Calculated properties

BaCsI₃ (Cmcm) by evGW@r2SCAN -> computed Eg 6.58 eV
Pd₂YZn₃ (P6/mmm) by PET-OMAD-S (machine-learned potential) -> bulk modulus B0 116 GPa
AlMg₂ (P2₁/m) by PBEsol -> bulk modulus B0 47 GPa
CdPb₃Te₄ (R3̄m) by PET-OMAD-S (machine-learned potential) -> frequency of the lowest Γ-point optical mode (negative values denote imaginary frequencies) 38.22 cm⁻¹
AgTa₂ (Fmmm) by PET-OMAD-S (machine-learned potential) -> Hill shear modulus 42.47 GPa, polycrystalline Young's modulus (Hill) 117.4 GPa, Poisson's ratio (Voigt–Reuss–Hill average) 0.382, polycrystalline longitudinal elastic wave velocity vl 3.835 km/s, polycrystalline shear wave velocity 1.677 km/s, elastic-constant Debye temperature TD 218.3 K
monoclinic NbTe₂, (100)-plane biaxial strain: -1.5% by HLE17 -> computed Eg 0.00 eV [measured: unstrained NbTe2 (C2/m): band gap = 0 eV (a metal, no gap)]
Al₃Fe₂ (I4/mmm) by MACE-MPA-0 (machine-learned potential) -> bulk modulus B0 149 GPa
O₃PbZr (R3̄c), +4.5% shear, axes [11̄00] and [0001] by HSE06 -> strong-absorption onset (α = 10 μm⁻¹) 4.593 eV, reflectance R at λ = 589 nm 16.16 %, refractive index at 589 nm 2.345, k (589 nm) 0.000, refractive index at 193 nm 2.921, k (193 nm) 1.534 [measured: unstrained O3PbZr (Pbam): refractive index = 2.2 (at 589 nm, greatest principal value)]
Ba₃Ni₂O₆ (I4/mmm), (100)-plane biaxial strain: -2.4% by PBEsol (remark: doubtful) -> atomic volume 14.3 Å^3/atom
Ge₄NiZr (P4/mmm), (001)-plane biaxial strain: +1% by r2SCAN -> unit cell dimension a 3.855 Å, unit-cell edge length c 7.221 Å, calculated density 6.815 g/cm³, average nearest-neighbor distance 2.520 Å, min. Ge–1NN distance 2.455 Å, maximum first-shell Ge–neighbour separation r_max 3.041 Å
BiNbO₄ (I4₁/amd) by HSE06 -> conduction-band effective mass 0.49 m_0
Ge₄Se₃SnTe₂ (I4mm), +2% biaxial strain parallel to (110), zero out-of-plane strain by r2SCAN -> conduction-band effective mass 0.17 m_0
Cd₃Mg₃S₂Te₄ (P3m1) by r2SCAN -> frequency of the lowest Γ-point optical mode (negative values denote imaginary frequencies) 21.52 cm⁻¹
murdochite-type Mg₆MnO₈ by LDA+U -> largest local spin magnetic moment μ_spin 2.838 μ_B
BaNbP2 (R-3m) by OFR2 (remark: doubtful: it includes the strain energy of another functional's geometry) -> enthalpy of formation -0.90 eV/atom
CuPtSr₂ (P6₃/mmc), (0001)-plane biaxial strain: +1.5% by CHGNet 0.3.0 (machine-learned potential) -> atomic volume 32.8 Å^3/atom
BiBr₆CdK (P312) by r2SCAN (remark: doubtful: two programs disagree under PBEsol) -> directional harmonic mean hole mass ⟨1/mh*⟩⁻¹ 5.173 m_0
Fe3Ir (P63/mmc) by MACE-MPA-0 (machine-learned potential) -> atomic volume 12.4 Å^3/atom
Cu2B2S3Se (Pc), +3% uniaxial strain along [100] by r2SCAN -> atomic volume 14.9 Å^3/atom
Mn₅SeTe₄ (I4̄m2), constrained to the Cd₅SeTe₄ lattice by HSE06 -> computed Eg 1.52 eV
NiAs-type SeTi (P6₃/mmc) by r2SCAN -> density of states N(E) averaged over approximately EF ± 0.2 eV 0.624 states/eV per atom, mean magnitude of the group velocity on the Fermi surface 2.374 10⁵ m/s
Cd₂PbSe₄Sn (Fmmm) by PET-OMAD-S (machine-learned potential) -> Hill shear modulus 22.75 GPa, polycrystalline Young's modulus (Hill) 60.41 GPa, maximum zone-centre phonon frequency ω_max of the modelled cell 158.5 cm⁻¹, configurational energy (Pmmm ordering taken as zero) -25.32 meV/atom, Poisson's ratio (Voigt–Reuss–Hill average) 0.328, polycrystalline longitudinal elastic wave velocity vl 3.494 km/s
Sr2LuBiO6 (C2/m), -0.8% biaxial strain in the (010) plane by HSE06 -> computed minimum direct band gap 4.020 eV, strain energy per atom 1.904 meV/atom, average of the two in-plane principal stresses (tension taken as positive) -2.387 GPa
MnPt₇ (I4/mmm), [110] axis strained uniaxially by +1.5% by PBEsol -> density of states N(E) averaged over approximately EF ± 0.2 eV 1.140 states/eV per atom, spin polarization near EF 23.27 %, largest local spin magnetic moment μ_spin 3.641 μ_B, strain energy per atom 2.428 meV/atom, σ_uniaxial (tensile > 0) 3.471 GPa